Simulation summary

Within r2SCAN meta-GGA, Si: the Si(001) surface with 1 B and 2 Ga added, structure abf0f1 is found to have a net change in energy since the start of -3.54 eV.
Within PBEsol, HfO2: monoclinic HfO2 with 2 C and 1 N added, and 1 O removed, in charge state +1, structure fdbbdf is found to have a net change in energy since the start of -1.72 eV.